DFT results

Se replacing O (Se_O) in monoclinic HfO2 (P2_1/c) (O site surrounded by 4 Hf atoms averaging 2.20 Å away, m_tot(q = +4) = 0 μB, m_tot(q = +3) = 1 μB, q = +3 not in its ground-state configuration) was studied in HISS (remark: it has rearranged away from the named sites; one charge is never the lowest (negative U); an unsure charge correction; the host also self-traps holes; such values missed their lab check), where its emission linewidth at 0 K for hole capture by the +3 charge state equals 0.61 eV.
Within rev-vdW-DF2, the reaction MoH2Cp2* + H* → MoH2(Cp)* + CpH* on Si-terminated hexagonal MoSi2(10-11) (remark: this method missed its lab check; DFT didn't follow the whole path) is found to have an E_a relative to separately adsorbed reactants of 1.28 eV.
Within r2SCAN+rVV10, an isolated Mo adatom on Cu(100) whose top layer contains Zn at a fraction of 1/4 (remark: the added element's arrangement is assumed) is found to have a shortest distance to an Cu atom at the most stable adsorption site of 2.58 Å, an adatom height at the lowest-energy site, relative to the outermost atom of the clean surface of 1.88 Å, an atoms-in-molecules (AIM) charge at the lowest-energy site of 0.33 e and an adatom local spin magnetic moment, magnitude, by Hirshfeld analysis at the energetically most favourable site of 4.08 μ_B.
Within HISS, interstitial H in amorphous In-Ga-Zn oxide (In:Ga:Zn = 1:4:1) (174-atom sample no. 4) (remark: a learned potential made the glass; the activation energy is too high, to judge by measurements) is found to have an activation energy for long-range migration out of the deepest trap site, charge +1 of 1.68 eV.
the aqueous cleavage of the Si-O bond of Si(OSiH3)F2-OSiH3 (a cluster model of SiO2) by HF with HCl (3 further explicit waters, etchant at 1 mol/L, its parts already together, associative path) was studied in LC-ωPBE-D3(BJ)/SMD//B3LYP-D4 (remark: this method missed its lab check), where its ΔG_PC relative to isolated reactants (T = 25 °C) equals 37.8 kJ mol⁻¹.
ferroelectric t-PbTiO3(001) (P4mm) between (001)-oriented platinum plates with no voltage across them (17 cation planes thick, ending in PbO, fcc Pt strained to fit the film, abrupt single-domain model, planes counted from the interface that the polarization points away from) was studied in r2SCAN+rVV10 (remark: not checked against measurements), where its polar cation–anion offset (out of plane, cation plane no. 1) equals 0.47 Å, its polar cation–anion offset (out of plane, cation plane no. 2) equals 0.31 Å, its polar cation–anion offset (out of plane, cation plane no. 3) equals 0.45 Å, its polar cation–anion offset (out of plane, cation plane no. 4) equals 0.33 Å, its polar cation–anion offset (out of plane, cation plane no. 5) equals 0.45 Å and its polar cation–anion offset (out of plane, cation plane no. 6) equals 0.33 Å.
Within transition-state theory on optB88-vdW//r2SCAN+rVV10, (cyclopentadienyl)tris(dimethylamido)hafnium adsorbed on a full inhibitor layer of (dimethylamino)trimethylsilane (bound by SiMe3(NMe2) → SiC5H14N* + ½ H2; 2.0 per nm²), less one molecule per cell, on bare tungsten(110) (cell footprint 1.48 nm², gas pressure set to 10 Pa) (remark: not checked against measurements; with estimated vibrations) is found to have a log10 of the equilibrium site occupancy (fraction of sites) by the intact molecule at 250 °C, neglecting reactions of -1.0.
Within r2SCAN+rVV10//rev-vdW-DF2, MoOF3* → MoF3* + O* on Mo(110) (remark: this method puts whole depositions too far uphill) is found to have a ΔE of reaction with adsorbates at infinite separation of -0.48 eV.
the cleavage of the Si–N bond of the silicon nitride cluster model Si(NH2)3-NHSiH3 by HCl in aqueous solution (3 extra explicit H2O, [preassociated etchant] = 1 M, associative mechanism) was studied in ωB97M-V/C-PCM//B3LYP-D4 (remark: this method missed its lab check; probably overstates the barrier, as another protonated group would leave first; ωB97M-V's Si-N barriers are far below those from measured etch rates), where its activation free energy at 25 °C (largest rise from the reactants or any earlier minimum, on or off the pathway) equals 148.8 kJ mol⁻¹ and its log10 of the Eyring rate constant per bond (s⁻¹) at 25 °C and 1 M preassociated etchant equals -13.3.
Within HSE06 on r2SCAN geometries, an O atom (bonded to 1 In, 1 Ga and 1 Zn; 2.66 Å from the defect) at an O vacancy holding one H (charge -1; as H on metal; the missing O was bonded to 2 In, 1 Ga and 1 Zn; nearest metals Zn at 1.9 Å, Ga at 2.0 Å, In at 2.6 Å, In at 2.8 Å and Ga at 3.2 Å) in amorphous InGaZnO4 of low density (5.53 g/cm³) (remark: such values missed their lab check; a learned potential made the glass; metals trap two of the electrons, and in HSE06 such forms are almost never as stable as charge +1) is found to have a ¹⁷O C_Q of 5.97 MHz.
Within rev-vdW-DF2//r2SCAN+rVV10, H2 adsorbed on amorphous SiO2 with 4.1 OH per nm², carrying the product of O-H* + Ru(C6H6)(chd) → O-Ru(C6H6)(chd·H)* (1.45 nm² of surface per supercell) (remark: not checked against measurements; one patch of a glass that a learned potential made; the precursor's own reaction is doubtful; the reference surface relaxed to a lower form; the slab has a lower form) is found to have a molecular adsorption energy, E(surface + molecule) − E(surface) − E(molecule) of -0.08 eV.
a free-standing (100) film of 6 cation layers cut from rutile (P42/mnm) SnO2 (2×1 cell, with 1 × (O replaced by 2 Cl) on each face per 30 Å² cell) was studied in one-shot HSE06 on r2SCAN+rVV10 orbitals and geometries (remark: this method missed its lab check; the k-mesh can miss a band edge), where its ionisation energy from the bulk band edge (mean of both faces) equals 9.59 eV.
The band of the C-H stretch of CH3 bonded to N (the 2nd highest in wavenumber of 3 such; 3 modes per cell) at the reacting site after the step N-H* + SiMe2(NMe2)2 → N-SiMe(NMe2)2* + CH4 on β-Si3N4(0001) with 6.0 NH2 and 6.0 NH per nm² (1.5 nm² cell) was studied in r2SCAN+rVV10 (remark: such values missed their lab check in r2SCAN+rVV10; the product may have lower forms), where its lowest harmonic frequency in the band equals 2967 cm-1, its highest harmonic frequency in the band equals 2987 cm-1, its band position in the harmonic approximation with the electric vector perpendicular to the surface equals 2982 cm-1 and its harmonic wavenumber for an electric field parallel to the surface equals 2976 cm-1.
the aqueous cleavage of the Ge-Cl bond of Ge(OH)3-Cl by OH⁻ (3 further explicit waters, etchant at 1 mol/L, an alternative to the lowest path found, associative path) was studied in PBE0-D3(BJ)/SMD//B3LYP-D4 (remark: this method missed its lab check), where its Δ‡G at 25 °C (greatest increase from the reactants or any preceding local minimum) equals 40.0 kJ mol⁻¹.
Within DFT-HSE06, V_O defect in amorphous In-Ga-Zn oxide, In/Ga/Zn = 1/3/2 (Fermi level at the conduction band minimum (CBM), statistics over 32 possible electron trap sites) (remark: a learned potential made the glass; not checked against measurements) is found to have a fraction of sites for which q = 0 is the stable charge state of 88 % and a fraction of sites for which q = +2 is the stable charge state of 12 %.
Within rev-vdW-DF2, SiBrCl(ads) → SiCl(ads) + Br(ads) on HfSi(210) (Si termination, b < c < a setting) is found to have a d(Si–Br) at the transition state for the bond being cleaved of 3.17 Å, an abs(ν_imag) at the TS, rigid slab of 74 cm-1, a q_ads(TS), net Bader charge of -0.90 e and an E_ZPE(TS) − E_ZPE(IS) of -0.01 eV.
Within DFT-HSE06, Ge replacing Al (Ge_Al) in w-AlN (charge 0, spin 1/2, about Cs symmetry, nucleus: N with 3 Al at 1.86 to 1.89 Å and 1 Ge at 2.00 Å, 2.0 Å from the atom with the most spin) (remark: this charge is never the stable one) is found to have a ¹⁴N principal hyperfine coupling constant (smallest in magnitude) of 68.3 MHz, an intermediate-magnitude principal value of the ¹⁴N hyperfine tensor of 68.6 MHz, a ¹⁴N HFC tensor principal value of greatest magnitude of 85.1 MHz and a core spin-polarisation contribution to the ¹⁴N Fermi contact term of -4.27 MHz.
Within PBEsol on HSE06 geometries, an O vacancy with added 2 F (charge 0; 1.5 Å into the amorphous InGaZnO4 from the interface; nearest its centre are F at 1.0 Å, Zn at 1.5 Å and F at 1.7 Å) in a stack of amorphous InGaZnO4 capped with amorphous SiO2 (model no. 2) (remark: atoms' shifts narrowly missed their lab check; one small model of the interface; includes a wider rearrangement of the stack) is found to have a change in initial-state O 1s binding energy caused by the defect at one atom 2.9 Å from its centre of 0.04 eV, a change in initial-state O 1s binding energy caused by the defect at one atom 3.1 Å from its centre of -0.07 eV, a defect-induced initial-state O 1s binding-energy shift for one atom 3.2 Å from the defect center (lower-valued of 2 site types at that distance) of -0.83 eV, a defect-induced initial-state O 1s binding-energy shift for one atom 3.2 Å from the defect center (higher-valued of 2 site types at that distance) of 0.05 eV, a defect-induced initial-state O 1s binding-energy shift for one atom 3.3 Å from the defect center (lower-valued of 2 site types at that distance) of -0.79 eV and a defect-induced initial-state O 1s binding-energy shift for one atom 3.3 Å from the defect center (higher-valued of 2 site types at that distance) of 0.50 eV.
The N–vacancy complex (N_O–v_O) in alpha-Al2O3 (most stable configuration of each charge state) was studied in DFT-r2SCAN (remark: the supercell may bias an open shell's anisotropy; not checked against measurements), where its biaxial strain coefficient of the formation energy, (001) plane, tensile strain positive, charge state q = 0 equals -59 meV/%, its dE_f/dε for uniaxial stress ∥ [100] (ε > 0 in tension, q = 0, min. over orientations) equals -40 meV/% and its highest slope of formation energy vs. tensile strain among defect orientations, uniaxial stress along [100], charge 0 equals 6 meV/%.
Within LAK on r2SCAN geometries, a Zn atom (bonded to 4 O at 1.97 to 2.02 Å) in amorphous In-Ga-Zn oxide (In:Ga:Zn = 5:1:3) (defect-free, quenched sample 3) (remark: such values missed their lab check; a learned potential made the glass; the sign means little, as η is near 1) is found to have a C_Q (e²qQ/h) of ⁶⁷Zn of -12.5 MHz.
fluorinated m-ZrO2(001), 7.5 bridging F nm⁻², after an uptake of 3.7 HF nm⁻² (periodic surface cell, 1.07 nm² in area) was studied in r2SCAN+rVV10 (remark: from a provisional projection), where its mean ICOHP per F–Zr bond, added F with 1 Zr neighbours equals -6.39 eV and its mean F-Zr bond order (ICOBI) for added F bonded to 1 Zr equals 0.80.
Interstitial As in Dy2O3 (Ia-3) was studied in DD-RSH-CAM (remark: a lower state may be missing; this method missed its lab check), where its highest stable charge state equals 5 e and its lowest stable charge state equals -3 e.
Within r2SCAN on r2SCAN+rVV10 geometries, a C atom (in C5H7O; bonded to H and 2 C) of reacted acetylacetone (enol) (split into C5H7O (on Si) and OH (on Si)) on bare (100)-oriented silicon surface with asymmetric dimers in a primitive (2×2) pattern (at a coverage of 0.85/nm²) (remark: other products may be lower) is found to have a ground-state q_Bader(C) of 0.00 e.
one N atom replacing one O atom in amorphous In-Ga-Zn oxide (In:Ga:Zn atomic ratio 4:2:3) (first shell of the O site before the defect is introduced: Zn at 1.94 Å, In at 2.12, 2.24 and 2.28 Å) was studied in DFT-HSE06 (remark: a learned potential made the glass; not checked against measurements, and a related check on crystals missed; one site in one model), where its reaction energy E_r for occupying the vacant O site from ½N2 (charge state going from 0 to -1, electron chemical potential at the CBM, negative if downhill) equals 0.47 eV and its reaction energy E_r for occupying the vacant O site from ½N2 (charge state going from +2 to -1, electron chemical potential at the CBM, negative if downhill) equals 0.43 eV.
The reaction O-H* + Ru(EtCp)2 → O-Ru(EtCp)* + EtCpH (Ru(EtCp)2 = bis(ethylcyclopentadienyl)ruthenium) on amorphous TiO2 with 4.1×10¹⁴ OH/cm² (cell footprint 1.46 nm², gas pressure set to 10 Pa) was studied in transition-state theory on optB88-vdW//r2SCAN+rVV10 (remark: r2SCAN+rVV10 missed its lab check on sticking probabilities; one patch of a glass that a learned potential made), where its Arrhenius activation energy of the reaction from the adsorbed state at 250 °C equals 1.45 eV, its log10 of the first-order rate constant for reaction of the adsorbed species, in s⁻¹, at 250 °C equals -1.9, its log10 of the back-reaction rate constant in s⁻¹ at 250 °C equals 7.1 and its decadic logarithm of the reaction probability per incident molecule at 250 °C equals -9.4.
a free-standing (011) film of 4 cation layers cut from polar orthorhombic (Pca21) Hf0.5Zr0.5O2 (polar axis c, Hf and Zr in alternate planes, with 1 × (OH⁻ added on the positive face and H⁺ added on the negative face) per 37 Å² cell) was studied in one-shot HSE06 on r2SCAN+rVV10 orbitals and geometries (remark: not checked against measurements; sensitive to the arrangement of H; the k-mesh can miss a band edge), where its IE (positive polar face) equals 7.85 eV, its ionization potential of the negatively polarized surface equals 6.72 eV, its electron affinity (positive polarization face) equals 2.49 eV, its E_vac − E_CBM at the negative polar face equals 1.36 eV and its theoretical band gap (counting any surface states) equals 5.36 eV.
a regular Al-O bond near the interface of Al2O3 on As-terminated In0.5Ga0.5As(001) (1.0 Å into the amorphous Al2O3 from interface 1, the upper As-terminated (001) face of In0.5Ga0.5As against Al2O3, total charge 0, reaction: Al-O + HF → Al-F + H-O) was studied in HISS (remark: one path at one site in one model; the bonds that change differ from those named; not checked against measurements), where its relative energy of the initial state (zero: separated neutral site and HF gas molecule) equals -0.11 eV, its ΔE_TS vs. neutral site + HF(g) equals 1.05 eV and its final-state energy relative to the isolated neutral site and gas-phase HF equals 0.20 eV.
polar orthorhombic (space group No. 29) Hf0.5Zr0.5O2 with La on 6.25% of cation sites, compensating V_O on 1.56% and uncompensated V_O on 1.56% of O sites (fully relaxed (zero stress), one Hf15Zr15La2O62 SQS realization, single ferroelectric domain, Voigt axes 1 ∥ long lattice vector and 3 ∥ P counted from fluorite) was studied in DFT-PBEsol (remark: not checked against measurements; the gap is narrow, which makes responses unsure), where its piezoelectric stress coefficient e33 equals -1.60 C/m², its piezoelectric stress coefficient e31 equals -1.46 C/m², its piezoelectric stress coefficient e32 equals -1.66 C/m², its piezoelectric stress coefficient e15 equals -0.27 C/m² and its piezoelectric stress coefficient e24 equals 0.64 C/m².
Within ωB97M-V//ωB97X-D3(BJ), gaseous CoMe (name: methylcobalt) (remark: a ground state's spin is unsure) is found to have a cobalt 4s content of the orbital containing the added electron in the relaxed negative ion of 49 %, a carbon 2p content of the orbital containing the added electron in the relaxed negative ion of 14 %, a carbon 2s content of the orbital containing the added electron in the relaxed negative ion of 5 %, a residual weight of the relaxed anion's extra-electron orbital after projecting out the occupied free-atom shells of 28 % and an excess-electron orbital RMS radius (optimised anion) of 2.6 Å.
A vacancy of Hf in HfSiO4 (I41/amd) (charge -1, spin 1/2, about C1 symmetry, nucleus: O with 1 Si at 1.69 Å and 1 Hf at 2.36 Å, with the most spin) was studied in DFT-HSE06 (remark: this charge is never the stable one), where its PAW-sphere p spin population of the atom equals 0.696 electrons.
Within r2SCAN with semicore states, an In atom (bonded to 6 O at 2.06 to 2.28 Å) in amorphous indium gallium oxide with an atomic In:Ga ratio of 3:1 (defect-free, melt-quenched sample 2) (remark: such values missed their lab check, which had only other elements; a learned potential made the glass; the sign means little, as η is near 1) is found to have an indium-115 quadrupolar coupling C_Q of -243 MHz.
Within ωB97X-D3(BJ), gaseous AlCl(OH) (name: chloro(hydroxo)aluminium) is found to have a harmonic vibrational frequency of mode 1 of 6 (ascending order) of 193 cm-1, a harmonic vibrational frequency of mode 2 of 6 (ascending order) of 338 cm-1, a harmonic vibrational frequency of mode 3 of 6 (ascending order) of 504 cm-1, a harmonic vibrational frequency of mode 4 of 6 (ascending order) of 611 cm-1, a harmonic vibrational frequency of mode 5 of 6 (ascending order) of 854 cm-1 and a harmonic vibrational frequency of mode 6 of 6 (ascending order) of 3956 cm-1.